Task: estimate the LDA result for CaZnGe (Cmcm).
Answer: volume 20 Å³/atom

Q: What does GGA-PBEsol give for Lu2Al2GaN5 (R-3m)?
A: The volume is 10 Å³/atom.

Q: What does HSE06+D3(BJ) give for Pt3STeSe4 (P1) (remark: doubtful: it relaxed to a cell whose proportions differ from the given one's by over 8%)?
A: The volume is 19 Å³/atom.

Q: What does MACE-MPA-0+D3(BJ) (machine-learned potential) give for Ca2AlTaO6 (R-3)?
A: The volume is 11 Å³/atom.

Task: estimate the GGA-PBEsol result for ordered Ge0.2Sn0.8Se0.2Te0.8 (I4mm).
Answer: volume 29 Å³/atom

Task: estimate the r2SCAN+SOC result for Ag8Al (I4/mmm) ((110) in-plane biaxial strain of -3%).
Answer: volume 17 Å³/atom

Q: What does HSE give for ordered AlTlTe0.5Se1.5 (P3m1)?
A: The volume is 25 Å³/atom.

Q: What does GGA-PBEsol give for Sc4SiSe3 (I4/mmm) (uniaxial strain ε = +1% along [100])?
A: The volume is 20 Å³/atom.

Q: What does vdW-DF2 give for aluminium niobate (P2/c)?
A: The volume is 11 Å³/atom.

Q: What does LDA give for InSbO3 (R3m) (under 1.5 GPa)?
A: The volume is 15 Å³/atom.

Q: What does r²SCAN give for Ca2PbSnO6 (P21/c)?
A: The volume is 13 Å³/atom.

Task: estimate the LDA result for CsRbCdZn2O4 (Cm).
Answer: volume 16 Å³/atom